Nb2Cr2CN in P4mm, Ta substituting for Nb (next to 4 C and 1 N), 1 in 8; r²SCAN; density of states within about 0.4 eV of the Fermi level: 0.419 states/eV per atom
WC-type tungsten mononitride, substitutional Sb on the W site, dopant: Sb, 25%; LAK; density of states within about 0.4 eV of the Fermi level: 0.337 states/eV per atom
NbWSe4 in P-3m1; TPSS; density of states within about 0.4 eV of the Fermi level: 0.397 states/eV per atom
hexagonal TiMoN<sub>2</sub> in P-6m2, #187, substitutional O on the N site, 1/18 substitution; LDA; density of states within about 0.4 eV of the Fermi level: 0.328 states/eV per atom
TiSi2-type titanium digermanide, neutral interstitial O, 36 atoms per supercell; PBEsol; density of states within about 0.4 eV of the Fermi level: 0.387 states/eV per atom
TaNbW2S7O in Cm; PBE; density of states within about 0.4 eV of the Fermi level: 0.361 states/eV per atom
monoclinic Ge<sub>4</sub>Si<sub>3</sub>C<sub>3</sub> in Cm, #8, substitutional Sb on the Ge site (site 3 of 4), 1/12 substitution; LDA; density of states within about 0.4 eV of the Fermi level: 0.185 states/eV per atom
hexagonal Pd<sub>6</sub>SiGe<sub>2</sub> in P-6, #174; RPBE; density of states within about 0.4 eV of the Fermi level: 0.227 states/eV per atom
tetragonal Fe<sub>2</sub>Pt<sub>3</sub>Ni<sub>3</sub> in P-4m2, #115, neutral Ni vacancy (next to 4 Fe, 4 Ni and 4 Pt), 32 atoms per supercell; PBE; density of states within about 0.4 eV of the Fermi level: 0.943 states/eV per atom; spin polarisation near the Fermi level: -48.40 %; net spin moment of the cell: 37.41 μB; largest spin moment on one atom: 3.103 μB
NiSi2 in Immm, In substituting for Si, under +2% of biaxial strain in the (110) plane, 1 in 16; PBEsol; density of states within about 0.4 eV of the Fermi level: 0.281 states/eV per atom
CaTaFe4 in F-43m, Ti substituting for Ta, 1 in 4; PBEsol (remark: doubtful); density of states within about 0.4 eV of the Fermi level: 0.829 states/eV per atom; spin polarisation near the Fermi level: -0.78 %; net spin moment of the cell: 22.35 μB; largest spin moment on one atom: 1.691 μB
trigonal Be<sub>2</sub>AlNi<sub>3</sub> in P-3m1, #164; PBEsol; density of states within about 0.4 eV of the Fermi level: 0.490 states/eV per atom